gaseous AsH(SiH3), name: hydrido(silyl)arsenic / binary-encounter-Bethe (BEB) theory on Hartree-Fock orbitals with an ωB97M-V threshold (remark: not checked against measurements) / peak total electron-impact ionisation cross-section: 9.06 Å² / electron energy at the peak of the ionisation cross section: 56 eV
gas-phase bond fission of PtCl(CO) yielding Pt(CO) + Cl / CCSD(T)//ωB97X-D3(BJ) (remark: not checked against measurements) / bond dissociation energy D_0: 2.97 eV
near-interface Zn vacancy in an a-HfO2/a-InGaZn4O7 stack, z = 2.2 Å into amorphous InGaZn4O7, with z = 0 at interface 1 / TASK (remark: one site in one model; shallow levels aren't counted; the defect moves or rebonds away from this site; includes a wider rearrangement of the stack) / thermodynamically stable charge state with E_F at the valence band maximum of amorphous InGaZn4O7: 1 e / charge state of lowest formation energy at the conduction band minimum of amorphous InGaZn4O7: -2 e
gaseous SiCl2(AsH3), name: (arsine)dichlorosilicon / PBE0-D3(BJ)//ωB97X-D3(BJ) (remark: not checked against measurements) / vertical ionization energy: 8.50 eV / first adiabatic ionization energy: 7.76 eV / adiabatic electron affinity (optimised anion fragmented but still loosely held together): 1.22 eV / VDE (fragmented anion, loosely held together): 1.68 eV
NH2/NH-terminated β-Si3N4(0001) (6.0 NH2 nm⁻², 6.0 NH nm⁻²), reaction N-H* + SiMe3Cl → N-SiMe2Cl* + CH4 (first ligand exchange), 1.50 nm² slab cell / transition-state theory on r²SCAN+rVV10 (remark: this method missed its lab check on barriers; a higher saddle may lie on the way) / lg(r/s⁻¹) per free surface site, gas → TS, 1 Torr, 100 °C: -24.1 / lg(r/s⁻¹) per free surface site, gas → TS, 1 Torr, 200 °C: -19.2 / lg(r/s⁻¹) per free surface site, gas → TS, 1 Torr, 300 °C: -15.9 / lg(r/s⁻¹) per free surface site, gas → TS, 1 Torr, 400 °C: -13.6 / base-10 logarithm of the rate constant (s⁻¹) at 100 °C, with the adsorbed state as the initial state: -17.8 / base-10 logarithm of the rate constant (s⁻¹) at 200 °C, with the adsorbed state as the initial state: -11.7
(101) surface of α-cristobalite SiO2 with 4.9 Q³ silanols/nm², band of the C-C stretch of CH bonded to two C (mixed with the bend of CH bonded to two C; the 2nd highest in wavenumber of 4 such; one mode per cell) at the reacting site after the step O-H* + SiPh(OMe)3 → O-SiPh(OMe)2* + MeOH, lateral cell size 1.6 nm² / DFT-PBEsol (remark: not checked against measurements; the product may have lower forms) / IR band intensity per simulation cell (electric field along the surface normal): 0.0 km/mol
Si–Ge bond cleavage in Si(GeH3)(OH)2-GeH3 (a cluster model of SiGe) by HF2⁻ in aqueous solution, 3 additional explicit H₂O, etchant at 1 mol L⁻¹, associative reaction path / PBE0-D3(BJ)/SMD//B3LYP-D4 (remark: this method missed its lab check) / free energy of the pre-reaction complex with respect to the isolated reactants at 25 °C: 12.3 kJ/mol / ΔG_TS1 relative to the sum of the isolated reactants (Si–F bond making, T = 25 °C): 56.3 kJ/mol / Gibbs free energy at 25 °C of adduct intermediate Int1 referenced to the infinitely separated reactants: 37.3 kJ/mol / Gibbs energy at 25 °C of the second transition state, where the silicon–germanium bond breaks, referenced to infinitely separated reactants: 41.0 kJ/mol / free energy of intermediate 2, with the bond cleaved and a new group on the centre, relative to the isolated reactants at 25 °C: 20.1 kJ/mol / G(TS3, H transfer) − G(isolated reactants) at 25 °C: 32.9 kJ/mol
gaseous tetrakis(trifluorophosphine)platinum (Pt(PF3)4), P atom (bonded to 3 F and Pt; one of 4 alike), free molecule / HSE06 ΔSCF on r²SCAN+rVV10 geometries (remark: its lab check passed, but lacked some of these elements) / P 2p3/2 CEBE (vs. vacuum, calibrated to one measured line): 141.48 eV / P 2p3/2 binding energy shift relative to P bonded to 3 H in gas-phase PH3: 4.44 eV
defective α-AlF3(01-12) surface with one AlF3 added as an ad-unit, reaction Al* + 3 F* + 3 Zn(C2H5)2(g) → Al(C2H5)3(g) + 3 ZnF(C2H5)(g) at the added Al atom (originally bonded to 5 F), lateral cell area of 1.92 nm² / RPBE//r²SCAN+rVV10 (remark: r2SCAN+rVV10 missed its lab check on which materials etch) / overall reaction energy per removed atom: 3.96 eV
the gas-phase oxidative addition RhCl(PF3) + SiH4 → RhH(SiH3)Cl(PF3) / PW6B95-D3(BJ)//ωB97X-D3(BJ) (remark: the same calculation in ωB97M-V missed its lab check on activation energies) / ΔH_TS (T = 298 K, triplet, step 2/2, rel. to separated reactants): 47.9 kJ/mol
the reaction CH3C(C)CCH3* → CH3C(C)CCH2* + H* on Ru/Si-terminated CsCl-type RuSi(110) / harmonic transition-state theory on r²SCAN+rVV10//rev-vdW-DF2 (remark: the same calculation in rev-vdW-DF2 missed its lab check on barriers) / log10 of the forward rate coefficient in s⁻¹ at 200 °C: 7.2 / log10 of the forward rate coefficient in s⁻¹ at 300 °C: 8.1 / log10 of the forward rate coefficient in s⁻¹ at 400 °C: 8.8 / log10 k_b (s⁻¹ per site, unit coverages) at 300 °C: 9.2
the reaction NH3* + Cl* → NH2* + HCl* on Al-terminated RuAl(100) / RPBE//rev-vdW-DF2 (remark: not checked against measurements) / reaction energy at infinite separation of the adsorbed species: 1.47 eV
gas-phase DEA reaction HfH2F2 + e⁻ → HfH2F + F⁻ / r²SCAN-D4//ωB97X-D3(BJ) (remark: not checked against measurements; a structure keeps a stray imaginary mode) / thermochemical threshold at 0 K: 3.96 eV
the gas-phase dissociative ionization e⁻ + Mn(OH) → Mn + OH⁺ + 2 e⁻ / B2GP-PLYP-D3(BJ)//ωB97X-D3(BJ) (remark: not checked against measurements) / thermochemical threshold at 0 K: 16.14 eV
cubic In2O3, point defect Ti_In, global-minimum configuration found for each charge state / DFT-HSE06 (remark: not checked against measurements) / lowest eigenvalue of the elastic dipole tensor in charge state +1, with the Fermi level at the VBM (positive for lattice expansion): -8.6 eV / middle eigenvalue of the elastic dipole tensor, charge state +1, E_F at the valence band maximum (positive for lattice expansion): -8.4 eV / maximum eigenvalue of the elastic dipole tensor P_ij for q = +1 and E_F = E_VBM (positive = expansive): -7.9 eV
bare Si0.5Ge0.5(100), with buckled dimers (p(2×2)), removal of one surface atom as Si(g), lateral cell area of 1.23 nm² / HSE06//r²SCAN+rVV10 (remark: not checked against measurements; an upper bound; one random arrangement of the alloy) / ΔE_removal at the most favorable site found, with any ligands drawn from the surface: 5.53 eV
sulfur impurity at the CSL Σ9 (221)[1-10] symmetric tilt boundary in fcc iridium, Ir-site substitution, d = 0.8 Å from the GB plane, GB area per solute 0.89 nm² / DFT-r2SCAN (remark: this method missed its lab check) / E_seg vs. substitutional solute in bulk Ir (E_seg < 0: segregation favored): -0.95 eV
gas-phase dissociative ionization e⁻ + Cu(allyl)2 → Cu(allyl)⁺ + allyl + 2 e⁻ / PBE0-D3(BJ)//ωB97X-D3(BJ) (remark: not checked against measurements) / thermochemical threshold at 0 K: 8.75 eV
[Hg(C2H3N3)(H2O)5]²⁺ complex in water, octahedral, singlet, ligand bound by 1 ring N, protonated at ring N; ligand, in any protonation state: 1,2,4-triazole / ωB97M-V/SMD//B3LYP-D4 with 12 explicit outer waters / combined IAO charge of all outer-sphere H2O molecules: 0.43 e
the gas-phase dissociative electron attachment e⁻ + MoO2Cl(OH) → MoOCl(OH) + O⁻ / CCSD(T)//ωB97X-D3(BJ) (remark: not checked against measurements; some of this molecule's thresholds have a large triples correction) / thermochemical threshold at 0 K: 4.98 eV
Hf3Cu4Si4 in Immm, r2SCAN structure, axes a < b < c / r²SCAN + Boltzmann transport with a constant mean free path (remark: this method missed its lab check) / apparent Hall density at T = 295 K based on the magnitude of the average R_H: 2.57 ×10²² cm⁻³ / Hall mobility μ_H at 295 K per nanometer of mean free path: 1.39 cm²/Vs
the gas-phase ion-pair formation e⁻ + HSCH2CH2SH → HSCH2CH2S⁺ (rearranged) + H⁻ + e⁻, parent molecule: 1,2-ethanedithiol / B2GP-PLYP-D3(BJ)//ωB97X-D3(BJ) (remark: not checked against measurements) / thermochemical threshold at 0 K: 9.70 eV
gaseous RhBr / PBE0-D3(BJ) (remark: spin-orbit coupling is treated only roughly) / permanent electric dipole moment: 4.94 D / HOMO level: -6.59 eV / computed HOMO-LUMO energy gap: 3.28 eV / vibrational zero-point energy: 1.5 kJ/mol / standard-state entropy at 298 K: 262 J/(mol K) / wavenumber of the strongest IR-active mode in the harmonic approximation: 258 1/cm
clean amorphous Al2O3 surface, Cl atom (in Cl3Hf; bonded to Hf; Cl-Hf 2.30 Å) of reacted HfCl4 (split into Cl3Hf (on Al and O) and Cl (on Al)), adsorption density 0.90 nm⁻² / PBEsol ΔSCF on r²SCAN+rVV10 geometries (remark: not checked against measurements; one small patch, and a learned potential made the glass; other products may be lower) / Cl 2p3/2 BE shift (reference: Cl attached to Hf in HfCl4 vapor): -0.73 eV